DFT results

## Ba2SnPoO6 in R-3
r2SCANh results
net spin moment: 0.00 Bohr magnetons per atom

## NiMn2O4 in P4122
r²SCAN results
maximum atomic magnetic moment μ_max: 3.81 Bohr magnetons
μ_0M: 0.96 T
energy by which FM order is favored over the best competing order: -67 meV per magnetic atom
experiment: NiMn2O4 (spinel, Fd-3m): saturation moment per atom = 0.25 μB

## FeRhO3 in R3c
r2SCAN+U results
ΔH_f: -1.34 eV/atom

## Th2Co2AlC in Immm
r²SCAN results
crystal density: 9.39 g/cm^3
signed distance to the hull of all other phases (positive above): 65 meV atom⁻¹
cohesive energy E_c: 5.74 eV/atom
total density of states (TDOS) at E_F: 0.59 per eV per atom

## Sr2Lu4Hg3O11 in R-3m
r²SCAN results
ΔH_f: -2.67 eV/atom

## NaLa(CO3)2 in Pmc21
HSE06 results
atomic volume: 12.1 Å3/atom

## ArNi2F6 in Fd-3m
r2SCAN+rVV10 results
crystal density: 3.80 g/cm^3
signed distance to the hull of all other phases (positive above): 36 meV atom⁻¹
cohesive energy E_c: 3.42 eV/atom
total density of states (TDOS) at E_F: 0.22 per eV per atom

## LaBi2 in C2/m
r2SCAN+rVV10 results
atomic volume: 32.0 Å3/atom

## FeF3·2H2O in C2/m
HSE06+D3 results
atomic volume: 9.8 Å3/atom

## La2SeS2 in Pnma, start: r²SCAN
GW (G0W0 from r2SCAN) results
calculated band gap: 1.85 eV

## EuGa2 in Immm
r²SCAN results
calculated band gap: 0.00 eV

## AgCuF5 in P-1
r²SCAN results
ΔH_f: -1.44 eV/atom

## Gd2Ni7 in R-3m
r²SCAN results
crystal density: 9.62 g/cm^3
signed distance to the hull of all other phases (positive above): -5 meV atom⁻¹
cohesive energy E_c: 4.82 eV/atom
total density of states (TDOS) at E_F: 0.78 per eV per atom

## Na3MoCl6 in P63/mcm
HSE06 results
calculated minimum vertical gap between the valence and conduction bands: 3.81 eV

## AcSCl in Pnma, start: r²SCAN
GW (G0W0 from r2SCAN) results
calculated band gap: 4.86 eV

## CaV2O5 in Cmcm, bands: r2scan
r²SCAN results
bandwidth of the frontier d states: 1.04 eV
dominant hopping parameter t for the frontier d bands: 0.168 eV
effective lattice dimensionality set by the strong intersite hopping amplitudes: 1
energy spread of the frontier d-orbital levels: 0.00 eV